First-principles data

With PBE0-D3(BJ)//ωB97X-D3(BJ), we obtain for the gas-phase dissociation FeCp(SiH3)(CO)2 → FeCp(CO)2 + SiH3 (remark: not checked against measurements; the double hybrid and the other functionals disagree) a D_0 of 2.40 eV. Calculations on the gas-phase dissociation WH2Cl3 → WH2Cl2 + Cl with B2GP-PLYP-D3(BJ)//ωB97X-D3(BJ) (remark: not checked against measurements; a structure keeps a stray imaginary mode) yield a D_0 of 3.64 eV. Calculations on the gas-phase dissociation CMe → C + CH3 with B2GP-PLYP-D3(BJ)//ωB97X-D3(BJ) (remark: not checked against measurements) yield a D_0 of 3.60 eV. Calculations on the gas-phase dissociation MoO(NH2) → Mo(NH2) + O with ωB97M-V//ωB97X-D3(BJ) (remark: not checked against measurements; a structure keeps a stray imaginary mode) yield a D_0 of 6.42 eV. With CCSD(T)//ωB97X-D3(BJ), we obtain for the gas-phase dissociation OsCl3 → OsCl2 + Cl (remark: not checked against measurements) a D_0 of 2.97 eV. Calculations on CF₃CH₂I → CH₂ICF₂ + F (gas phase) (parent molecule: 1,1,1-trifluoro-2-iodoethane) with r2SCAN-D4//ωB97X-D3(BJ) (remark: not checked against measurements) yield a D_0 of 4.97 eV. With PBE0-D3(BJ)//ωB97X-D3(BJ), we obtain for the gas-phase dissociation InMe3(py) → InMe2(py) + CH3 (py: pyridine) (remark: not checked against measurements) a D_0 of 2.71 eV. Calculations on the gas-phase dissociation ZnMe(OMe) → ZnMe + OCH3 with r2SCAN-D4//ωB97X-D3(BJ) (remark: not checked against measurements) yield a D_0 of 3.51 eV. Calculations on the gas-phase dissociation YH → Y + H with CCSD(T)//ωB97X-D3(BJ) (remark: not checked against measurements; an atom's spin-orbit lowering may be too small) yield a D_0 of 2.85 eV. Calculations on C₂H → CH + C (gas phase) (parent molecule: ethynyl radical) with r2SCAN-D4//ωB97X-D3(BJ) (remark: not checked against measurements) yield a D_0 of 7.78 eV. Calculations on the gas-phase dissociation Hf(MeCp)2(OMe) → Hf(MeCp)2 + OCH3 with PBE0-D3(BJ)//ωB97X-D3(BJ) (remark: not checked against measurements; a ground state's spin is unsure) yield a D_0 of 4.88 eV. Calculations on the gas-phase dissociation ZrCpMe2 → ZrCpMe + CH3 with B2GP-PLYP-D3(BJ)//ωB97X-D3(BJ) (remark: not checked against measurements) yield a D_0 of 2.96 eV. Calculations on bond scission in a free RuCl(CO)₃ molecule to form RuCl(CO)₂ and CO with CCSD(T)//ωB97X-D3(BJ) (remark: not checked against measurements) yield a D_0 of 1.16 eV. With B2GP-PLYP-D3(BJ)//ωB97X-D3(BJ), we obtain for CHBr → CBr + H (gas phase) (remark: not checked against measurements; a ground state's spin is unsure) a D_0 of 3.32 eV. Calculations on bond scission in a free BF₂(OH₂) molecule to form BF₂ and H₂O with ωB97M-V//ωB97X-D3(BJ) (remark: not checked against measurements) yield a D_0 of 0.22 eV. Calculations on the gas-phase dissociation Mo(CO)4(SMe2) → Mo(CO)4 + Me2S with r2SCAN-D4//ωB97X-D3(BJ) (remark: not checked against measurements) yield a D_0 of 1.45 eV.